Calculated properties

We ran HSE on orthorhombic CdBeS₂ in Pna2₁, No. 33 and found that its theoretical band gap is 3.63 eV. When orthorhombic CaMgAu in Pnma, No. 62 is calculated with r²SCAN, the theoretical band gap is 0.00 eV. We ran HSE on TlCuHfSe3 in Cmcm and found that its theoretical band gap is 1.24 eV. When orthorhombic CdGaON in Pca2₁, No. 29 is calculated with HSE, the theoretical band gap is 1.67 eV. When tetragonal CrTiO₄ in I4₁/amd, No. 141 is calculated with r²SCAN+U, the theoretical band gap is 0.75 eV. We ran HSE on K4ZnW3O12 in P212121 and found that its theoretical band gap is 6.07 eV. When hexagonal HfTi₃B₈ in P6/mmm, No. 191 is calculated with r²SCAN, the theoretical band gap is 0.00 eV. When trigonal SbS in P3̄m1, No. 164 is calculated with vdW-DF-cx, the theoretical band gap is 0.00 eV.